{"compound": "Mo(110)-(2×1) with 0.5 ML of O in threefold hollow sites", "system": "surface Mo atom (bonded to O and 10 Mo, and to N of the adsorbate; 1.0 Å below the adsorbate-free surface's top heavy atom) beside intact adsorbed BuNH2, at a coverage of 0.89/nm²", "method": "r2SCAN on r2SCAN+rVV10 geometries", "Bader charge of Mo (ground state) [e]": 0.54, "Bader charge of Mo (with the core hole, counting its charge) [e]": 0.10}